At the LDA level, HfZrIr2Co2In2 [P-4m2, no. 115] (-2.4% biaxial strain in the (001) plane, other dimensions held) shows a density of states within about 0.2 eV of the Fermi energy of 0.620 states/eV per atom, a degree of spin polarisation around EF of -0.16 %, a maximum spin magnetic moment on a single atom of 0.612 μB, a magnetocrystalline anisotropy energy (positive for an easy axis) of -0.031 meV/atom, a magnetocrystalline anisotropy energy density (positive for an easy axis) of -0.340 MJ/m³ and an element-resolved orbital moment for the most magnetic element of 0.017 μB.